1. AlBr(CH₃CH(CH₂)CH₃)2 adsorbed on the Al-terminated (110) surface of D0₂₃ ZrAl₃: rev-vdW-DF2 (remark: some starts fell apart, so it may be short-lived) nearest-neighbor distance from adsorbate Al to surface Al 2.71 angstrom, minimum adsorbate–surface Al–Zr distance 2.94 angstrom, minimum adsorbate–surface Br–Al distance 2.49 angstrom, minimum adsorbate–surface C–Al distance 2.31 angstrom, d_Al–Br of the adsorbed species 2.77 angstrom, maximum Al-C bond length within the adsorbate 2.17 angstrom